| formula | space group | functional | sizes of spin moments (with spin-orbit coupling, V) [μB] |
|---|---|---|---|
| V2AuAl | P4/mmm | r²SCAN | 1.65 |